DFT results

## non-crystalline In-Ga oxide of metal composition In:Ga = 2:1, O atom (bonded to 1 In and 2 Ga; to 1 In and 3 Ga without the defect; 3.83 Å from the defect) at interstitial H (charge -1; as H on metal; nearest metals In at 1.9 Å, Ga at 2.4 Å, In at 2.6 Å, Ga at 2.9 Å and In at 3.0 Å)
LAK on r²SCAN geometries results
remark: such values missed their lab check; a learned potential made the glass; usually not the lowest form at this charge
quadrupole coupling C_Q of ¹⁷O: -2.61 MHz

## amorphous In-Zn oxide (In:Zn = 1:3), O atom (bonded to 2 In and 2 Zn; 3.20 Å from the defect) at an O vacancy (charge 0; the missing O was bonded to 1 In and 3 Zn; nearest metals Zn at 1.7 Å, In at 1.9 Å, Zn at 2.1 Å, Zn at 2.4 Å and Zn at 3.2 Å)
HSE06 on r²SCAN geometries results
remark: such values missed their lab check; a learned potential made the glass; it may ionize in a larger cell
quadrupole coupling C_Q of ¹⁷O: 1.50 MHz

## amorphous InGaZnO<sub>4</sub> with a low mass density of 5.24 g cm⁻³, O atom (bonded to 3 In; 3.85 Å from the defect) at interstitial H (charge +1; as a hydroxyl; nearest metals In at 2.8 Å, Zn at 2.9 Å, In at 3.0 Å, Zn at 3.0 Å and In at 3.1 Å)
LAK on r²SCAN geometries results
remark: such values missed their lab check; a learned potential made the glass; includes a lasting rearrangement of the glass
quadrupole coupling C_Q of ¹⁷O: 5.60 MHz

## non-crystalline In-Ga oxide of metal composition In:Ga = 1:1, O atom (bonded to 1 In and 2 Ga; 3.76 Å from the defect) at an O vacancy holding one H (charge +1; as H on metal; the missing O was bonded to 1 In and 3 Ga; nearest metals Ga at 1.8 Å, In at 2.0 Å, Ga at 2.5 Å, Ga at 2.7 Å and Ga at 3.0 Å)
HSE06 on r²SCAN geometries results
remark: such values missed their lab check; a learned potential made the glass
quadrupole coupling C_Q of ¹⁷O: 5.39 MHz

## a-InGaZnO (In:Ga:Zn = 2:1:1), O atom (neighbours Ga at 1.92 Å (which has 5 O), In at 2.05 Å (5 O), In at 2.16 Å (6 O); 2.69 Å from the defect) at interstitial H (charge -1; as H on metal; nearest metals Zn at 1.5 Å, Ga at 2.1 Å, In at 2.6 Å, In at 3.2 Å and Ga at 3.5 Å)
HSE06 on r²SCAN geometries results
remark: such values missed their lab check; a learned potential made the glass; usually not the lowest form at this charge
quadrupole coupling C_Q of ¹⁷O: 5.20 MHz
field-gradient asymmetry η: 0.22

## non-crystalline In-Zn oxide of metal composition In:Zn = 1:1, O atom (bonded to 1 In and 3 Zn; 3.61 Å from the defect) at interstitial H (charge -1; as a hydroxyl; nearest metals Zn at 2.5 Å, Zn at 2.6 Å, Zn at 2.7 Å, In at 2.8 Å and Zn at 3.0 Å)
LAK on r²SCAN geometries results
remark: such values missed their lab check; a learned potential made the glass; it may ionize in a larger cell; metals trap two of the electrons, and in HSE06 such forms are almost never as stable as charge +1; includes a lasting rearrangement of the glass; the sign means little, as η is near 1
quadrupole coupling C_Q of ¹⁷O: -1.96 MHz

## amorphous In-Ga-Zn oxide (In:Ga:Zn = 10:1:1), O atom (bonded to 3 In and 1 Ga at 1.93 to 2.50 Å), defect-free, quenched sample 3
HSE06 on r²SCAN geometries results
remark: such values missed their lab check; a learned potential made the glass
quadrupole coupling C_Q of ¹⁷O: 3.62 MHz

## amorphous Ga-Zn oxide (Ga:Zn = 2:1), O atom (bonded to 1 Ga and 2 Zn at 1.80 to 1.93 Å) (the highest in coupling of 3 such), defect-free, quenched sample 2
HSE06 on r²SCAN geometries results
remark: such values missed their lab check; a learned potential made the glass
quadrupole coupling C_Q of ¹⁷O: 6.00 MHz

## a-InGaZnO (In:Ga:Zn = 3:1:2), O atom (bonded to 1 In and 2 Ga; 2.81 Å from the defect) at interstitial H (charge +1; as a hydroxyl; nearest metals Ga at 2.4 Å, In at 2.6 Å, In at 2.6 Å, Zn at 2.7 Å and In at 2.8 Å)
r²SCAN results
remark: such values missed their lab check; a learned potential made the glass
quadrupole coupling C_Q of ¹⁷O: 4.86 MHz
field-gradient asymmetry η: 0.29

## amorphous In-Ga-Zn oxide (In:Ga:Zn = 4:2:3), O atom (bonded to 3 In and 1 Ga; 3.94 Å from the defect) at interstitial H (charge -1; as a hydroxyl; nearest metals Ga at 2.4 Å, Zn at 2.6 Å, Zn at 2.8 Å, In at 2.9 Å and Ga at 3.0 Å)
LAK on r²SCAN geometries results
remark: such values missed their lab check; a learned potential made the glass; metals trap two of the electrons, and in HSE06 such forms are almost never as stable as charge +1
quadrupole coupling C_Q of ¹⁷O: 1.77 MHz

## a-InGaZnO (In:Ga:Zn = 2:1:2), O atom (bonded to 3 In at 2.05 to 2.15 Å), quenched sample no. 3, free of defects
LAK on r²SCAN geometries results
remark: such values missed their lab check; a learned potential made the glass
quadrupole coupling C_Q of ¹⁷O: 5.28 MHz

## non-crystalline In-Ga oxide of metal composition In:Ga = 1:2, O atom (bonded to 3 Ga; 1.74 Å from the defect) at an O vacancy (charge 0; the missing O was bonded to 1 In and 2 Ga; nearest metals Ga at 1.4 Å, Ga at 2.0 Å, In at 2.1 Å, Ga at 3.4 Å and Ga at 3.4 Å)
HSE06 on r²SCAN geometries results
remark: such values missed their lab check; a learned potential made the glass
quadrupole coupling C_Q of ¹⁷O: 5.09 MHz

## a-InGaZnO (In:Ga:Zn = 1:1:4), O atom (bonded to 1 In, 1 Ga and 2 Zn at 1.89 to 2.38 Å), quenched sample no. 3, free of defects
r²SCAN results
remark: such values missed their lab check; a learned potential made the glass
quadrupole coupling C_Q of ¹⁷O: 2.93 MHz
field-gradient asymmetry η: 0.39

## a-InGaZnO (In:Ga:Zn = 3:1:1), O atom (bonded to 2 In, 1 Ga and 1 Zn; 3.55 Å from the defect) at an O vacancy (charge +2; the missing O was bonded to 2 In and 2 Zn; nearest metals Zn at 2.2 Å, Zn at 2.7 Å, In at 2.9 Å, Ga at 3.1 Å and Ga at 3.1 Å)
LAK on r²SCAN geometries results
remark: such values missed their lab check; a learned potential made the glass
quadrupole coupling C_Q of ¹⁷O: -2.59 MHz

## a-InGaZnO (In:Ga:Zn = 5:1:6), O atom (neighbours Zn at 1.96 Å (which has 3 O), Zn at 1.97 Å (4 O), In at 2.11 Å (5 O), In at 2.16 Å (5 O); 2.71 Å from the defect) at an O vacancy (charge 0; the missing O was bonded to 2 In and 2 Zn; nearest metals Zn at 1.7 Å, In at 1.8 Å, In at 2.0 Å, Zn at 2.4 Å and Zn at 3.1 Å)
r²SCAN results
remark: such values missed their lab check; a learned potential made the glass
quadrupole coupling C_Q of ¹⁷O: 1.92 MHz
field-gradient asymmetry η: 0.67

## amorphous In-Ga-Zn oxide (In:Ga:Zn = 4:1:1), O atom (bonded to 3 In and 1 Ga; 3.11 Å from the defect) at interstitial H (charge -1; as H on metal; nearest metals In at 1.9 Å, In at 2.2 Å, In at 2.5 Å, In at 2.6 Å and Zn at 3.2 Å)
r²SCAN results
remark: such values missed their lab check; a learned potential made the glass; usually not the lowest form at this charge; includes a lasting rearrangement of the glass
quadrupole coupling C_Q of ¹⁷O: -2.94 MHz
field-gradient asymmetry η: 0.71

## a-InGaZnO (In:Ga:Zn = 1:2:1), O atom (bonded to 1 In, 1 Ga and 1 Zn at 1.86 to 2.12 Å), quenched sample no. 4, free of defects
LAK on r²SCAN geometries results
remark: such values missed their lab check; a learned potential made the glass
quadrupole coupling C_Q of ¹⁷O: 3.52 MHz

## amorphous In-Ga-Zn oxide (In:Ga:Zn = 2:2:1), O atom (bonded to 3 In at 2.04 to 2.07 Å), defect-free, quenched sample 6
HSE06 on r²SCAN geometries results
remark: such values missed their lab check; a learned potential made the glass
quadrupole coupling C_Q of ¹⁷O: 4.89 MHz

## amorphous In-Ga-Zn oxide (In:Ga:Zn = 5:1:3), O atom (bonded to 2 In, 1 Ga and 1 Zn; 3.31 Å from the defect) at an O vacancy holding two H (charge 0; as two H on metals; the missing O was bonded to 3 In and 1 Ga; nearest metals Ga at 1.9 Å, In at 2.3 Å, In at 2.3 Å, In at 2.4 Å and In at 3.5 Å)
r²SCAN results
remark: such values missed their lab check; a learned potential made the glass
quadrupole coupling C_Q of ¹⁷O: 2.63 MHz
field-gradient asymmetry η: 0.39

## non-crystalline In-Zn oxide of metal composition In:Zn = 1:5, O atom (bonded to 4 Zn at 1.96 to 2.08 Å), quenched sample no. 2, free of defects
r²SCAN results
remark: such values missed their lab check; a learned potential made the glass; the sign means little, as η is near 1
quadrupole coupling C_Q of ¹⁷O: 2.15 MHz
field-gradient asymmetry η: 0.97

## a-InGaZnO (In:Ga:Zn = 1:3:6), O atom (bonded to 1 In and 3 Zn at 1.97 to 2.10 Å), quenched sample no. 1, free of defects
r²SCAN with semicore states results
remark: such values missed their lab check; a learned potential made the glass; the sign means little, as η is near 1
quadrupole coupling C_Q of ¹⁷O: -2.30 MHz

## non-crystalline In-Zn oxide of metal composition In:Zn = 5:1, O atom (bonded to 3 In at 2.08 to 2.11 Å), quenched sample no. 2, free of defects
r²SCAN with semicore states results
remark: such values missed their lab check; a learned potential made the glass
quadrupole coupling C_Q of ¹⁷O: 4.60 MHz

## a-InGaZnO (In:Ga:Zn = 2:3:1), O atom (bonded to 2 In and 1 Ga at 1.80 to 2.18 Å), quenched sample no. 1, free of defects
HSE06 on r²SCAN geometries results
remark: such values missed their lab check; a learned potential made the glass
quadrupole coupling C_Q of ¹⁷O: 4.33 MHz

## non-crystalline Ga-Zn oxide of metal composition Ga:Zn = 5:1, O atom (bonded to 3 Ga at 1.82 to 1.97 Å) (the higher in coupling of 2 such), quenched sample no. 1, free of defects
HSE06 on r²SCAN geometries results
remark: such values missed their lab check; a learned potential made the glass
quadrupole coupling C_Q of ¹⁷O: 6.57 MHz